HSE06 hybrid DFT gives Cd6SeTe5 (Cm) (+2.25% biaxial (010) strain at constant perpendicular cell length) a calculated Eg of 1.17 eV.